Computed values

Within evGW0@r2SCAN, K2AgRhH6 (P-3m1) (lattice fixed to that of Rb2AgRhH6) is found to have a computed E_g (direct) of 4.486 eV.